1. CsRb2WO3F3 (R3): LDA energy of mixing from Rb3WO3F3 and Cs3WO3F3 in the R3 structure -9.635 meV/atom